Calculated properties

Within r2SCAN meta-GGA, Au1 Cu2 In3 Ni3 Pd3 in P-1, no. 2 is found to have a highest Gamma-point phonon wavenumber of the calculated cell of 229.4 cm^-1 and a formation energy referenced to the Pmmm phases of PdNiAuIn and PdNiCuIn of 9.757 meV/atom.

ordered Rb<sub>0.5</sub>K<sub>0.5</sub>TlBr<sub>1.5</sub>Cl<sub>0.5</sub> in Pm, no. 6 was studied in HSE06 hybrid DFT, where its highest Gamma-point phonon wavenumber of the calculated cell equals 115.1 cm^-1 and its formation energy referenced to the P2/m phases of RbKTl<sub>2</sub>Cl<sub>4</sub> and RbKTl<sub>2</sub>Br<sub>4</sub> equals 3.525 meV/atom.

CaO<sub>2</sub> (calcium oxide) in C2/c, no. 15 was studied in SevenNet-0 (machine-learned potential), where its highest Gamma-point phonon wavenumber of the calculated cell equals 841.4 cm^-1.

O4 S4 Si1 Sn6 in F-43m, no. 216 was studied in r2SCAN+rVV10, where its highest Gamma-point phonon wavenumber of the calculated cell equals 786.5 cm^-1.

Within r2SCAN meta-GGA, Fr2Tl3InCl6 in Amm2 (remark: doubtful: the cells may differ in a second way, such as a distortion that only some of them made, so their differences needn't come from the stated change) is found to have a highest Gamma-point phonon wavenumber of the calculated cell of 160.9 cm^-1.

TiGeO4 in I-4m2 was studied in r2SCAN meta-GGA, where its highest Gamma-point phonon wavenumber of the calculated cell equals 833.4 cm^-1 and its formation energy referenced to the I41/amd phases of TiO<sub>2</sub> and GeO<sub>2</sub> equals 14.78 meV/atom.

RhB (rhodium boride) in I4/mmm, no. 139 was studied in PET-OMat-S (machine-learned potential), where its highest Gamma-point phonon wavenumber of the calculated cell equals 745.8 cm^-1.

Within MACE-MPA-0 (machine-learned potential), TiRhNi<sub>2</sub> intermetallic in P4/mmm, no. 123 is found to have a highest Gamma-point phonon wavenumber of the calculated cell of 261.9 cm^-1.

Ba2 Pb1 Se6 Si1 in C2, no. 5 was studied in PET-MAD-S 1.6 (machine-learned potential), where its highest Gamma-point phonon wavenumber of the calculated cell equals 457.5 cm^-1.

MnTe (manganese telluride) in P6<sub>3</sub>/mmc, no. 194 was studied in SevenNet-l3i5 (machine-learned potential) (remark: not the ground state), where its highest Gamma-point phonon wavenumber of the calculated cell equals 173.8 cm^-1.

Ag2GaBSeS3 in P1 was studied in GGA-PBEsol, where its highest Gamma-point phonon wavenumber of the calculated cell equals 626.8 cm^-1 and its formation energy referenced to the I-4 phases of Ag<sub>2</sub>GaBS<sub>4</sub> and Ag<sub>2</sub>GaBSe<sub>4</sub> equals 0.954 meV/atom.

Ag5 Li1 O8 Sb2 in P-4, no. 81 was studied in HSE06 hybrid DFT, where its highest Gamma-point phonon wavenumber of the calculated cell equals 716.0 cm^-1.

cubic GeTe in Fm-3m, no. 225 was studied in rVV10, where its highest Gamma-point phonon wavenumber of the calculated cell equals 77.37 cm^-1.

Within rigid-ion Morse (force field), ZrO<sub>2</sub> (zirconium oxide) in C2/m, no. 12 is found to have a highest Gamma-point phonon wavenumber of the calculated cell of 997.5 cm^-1.

Within SevenNet-0 (machine-learned potential), Mn<sub>3</sub>CuN (manganese copper nitride) in P-4m2, no. 115 (remark: doubtful) is found to have a highest Gamma-point phonon wavenumber of the calculated cell of 541.4 cm^-1.

Cs3 La3 S4 Te2 in P1, no. 1 was studied in GGA-PBEsol, where its highest Gamma-point phonon wavenumber of the calculated cell equals 225.8 cm^-1 and its formation energy referenced to the R3m phases of CsLaTe<sub>2</sub> and CsLaS<sub>2</sub> equals 28.01 meV/atom.

ordered CsBa<sub>0.75</sub>Sr<sub>0.25</sub>As<sub>0.5</sub>Sb<sub>0.5</sub> in Fmm2, no. 42 was studied in GGA-PBEsol, where its highest Gamma-point phonon wavenumber of the calculated cell equals 132.8 cm^-1 and its formation energy referenced to the P4mm phases of Cs<sub>2</sub>Sr<sub>2</sub>AsSb and Cs<sub>2</sub>Ba<sub>2</sub>AsSb equals 2.323 meV/atom.

Within HSE06+D3, TlInCl4Br2 in P1 is found to have a highest Gamma-point phonon wavenumber of the calculated cell of 263.2 cm^-1 and a formation energy referenced to the Cm phases of TlCl<sub>2</sub>Br and InCl<sub>2</sub>Br of -0.123 meV/atom.

ordered Ba<sub>0.5</sub>Sr<sub>0.5</sub>ZrO<sub>3</sub> in I-42m, no. 121 was studied in AM05, where its highest Gamma-point phonon wavenumber of the calculated cell equals 782.9 cm^-1.

Within r2SCAN meta-GGA, LuSc<sub>2</sub>F<sub>9</sub> (lutetium scandium fluoride) in R-3, no. 148 is found to have a highest Gamma-point phonon wavenumber of the calculated cell of 576.0 cm^-1.

Sc2SiGe in Pm was studied in PET-OMAD-S (machine-learned potential), where its highest Gamma-point phonon wavenumber of the calculated cell equals 353.9 cm^-1 and its formation energy referenced to the Cmcm phases of ScSi and ScGe equals 7.657 meV/atom.

Within HSE06 hybrid DFT, Li<sub>2</sub>CoSnO<sub>4</sub> (lithium cobalt tin oxide) in P2/m, no. 10 is found to have a highest Gamma-point phonon wavenumber of the calculated cell of 602.4 cm^-1 and a largest local spin magnetic moment μ<sub>spin</sub> of 2.685 Bohr magnetons.

Within SevenNet-l3i5 (machine-learned potential), B3 Ga1 Sb4 in Pmm2, no. 25 is found to have a highest Gamma-point phonon wavenumber of the calculated cell of 494.3 cm^-1.

Within HISS, Ba<sub>2</sub>TiSnO<sub>6</sub> (barium titanium tin oxide) in Fm-3m, no. 225 is found to have a highest Gamma-point phonon wavenumber of the calculated cell of 804.8 cm^-1.